bare (10-10) facet of hexagonal wurtzite ZnO, N atom (in C2H6N; bonded to 2 C, and to 2 Zn of the surface) of the adsorbed product of the step ZrCp(NMe2)3 → Zr(C5H5)(NMe2)2* + NMe2*, areal coverage of 0.75 per square nanometer | r2SCAN ΔSCF on r2SCAN+rVV10 geometries (remark: its lab check passed, but had no case like this; the product may have lower forms) | N 1s core-level binding energy (CLBE, from the surface's pre-adsorption vacuum level, aligned to one measured peak) 402.83 eV
clean β-Si3N4(0001) surface, surface N atom (bonded to 2 Si, and to Al of the adsorbate; 0.2 Å below the adsorbate-free surface's top heavy atom; N-Si 1.65 to 1.72 Å, N-adsorbate Al 2.21 Å) beside the adsorbed product of the step AlMe2(OiPr) → AlMe(OiPr)* + Me*, areal coverage of 0.67 per square nanometer | r2SCAN ΔSCF on r2SCAN+rVV10 geometries (remark: its lab check passed, but had no case like this; the surface is metastable, as it has a lower form; the product may have lower forms) | N 1s core-level binding energy (CLBE, from the surface's pre-adsorption vacuum level, aligned to one measured peak) 402.77 eV | N 1s CLS relative to the substrate component 0.13 eV | initial-state N 1s chemical shift referenced to the substrate signal 0.37 eV | relaxation contribution to the N 1s chemical shift with respect to the substrate peak -0.24 eV
hydroxylated monoclinic HfO2 (-111) facet with 2.3 terminal OH and 2.3 μ-OH groups per nm², N atom (in C9H17N2Zr; bonded to 2 C and Zr, and to Hf of the surface; one of 2 alike) of the adsorbed product of the step O-H* + ZrCp(NMe2)3 → O-Zr(C5H5)(NMe2)2* + HNMe2, areal coverage of 0.76 per square nanometer | PBEsol ΔSCF on r2SCAN+rVV10 geometries (remark: its lab check passed, but had no case like this; the product may have lower forms) | N 1s core-level binding energy (CLBE, from the surface's pre-adsorption vacuum level, aligned to one measured peak) 403.18 eV
trimethylsilylated α-cristobalite SiO2(101) (2.4 OSiMe3/nm², 2.4 OH/nm²), N atom (in NH; bonded to H, and to C and Si of the surface; accepting an H bond from O, donating an H bond to O) of reacted NH (turned into CH4N (with CH3 from the slab, on Si)), areal coverage of 0.61 per square nanometer | PBEsol ΔSCF on r2SCAN+rVV10 geometries (remark: its lab check passed, but had no case like this; one of several forms of this termination; other products may be lower) | N 1s core-level binding energy (CLBE, from the surface's pre-adsorption vacuum level, aligned to one measured peak) 403.59 eV